DFT results

When HgZn3S2Te2 [P3m1] (-1.5% biaxial strain in the (0001) plane, other dimensions held) is calculated with PBEsol, the energy difference ΔE with respect to the unstrained lattice is 4.710 meV per atom and the average in-plane stress (tensile positive) is -1.933 GPa. We ran PBE on Sc₂YN₃ [No. 12] (remark: doubtful: it includes the strain energy of another functional's geometry) and found that its E − E(Immm ordering) is -5.037 meV per atom. We ran PBE0 on MgZn2Se3 [P3m1] and found that its theoretical lowest direct bandgap is 3.173 eV. We ran LAK on NbBaO₂S [No. 123] and found that its DOS near EF (about ±0.2 eV) is 0.307 states/eV per atom. We ran r2SCAN on ZnAuLa₂ [No. 123] ((001)-plane biaxial strain: +2.4%) and found that its theoretical energy gap is 0.00 eV. We ran Stillinger-Weber (force field) on ordered HgS₀.₅Se₀.₅ [No. 156] ((0001)-plane biaxial strain: +1.2%) and found that its energy difference ΔE with respect to the unstrained lattice is 2.321 meV per atom and its average in-plane stress (tensile positive) is 1.157 GPa. We ran PET-OMat-S (machine-learned potential) on Pt₃Ti₃GeSi₂ [No. 189] ((0001)-plane biaxial strain: -1%) and found that its mean atomic volume is 15.3 Å³/atom. We ran PBE on ordered W₀.₅Mo₀.₅Co₃ [No. 187] (under uniaxial strain of -2% in the [112̄0] direction) and found that its net magnetic moment μ is 0.23 μ_B/atom.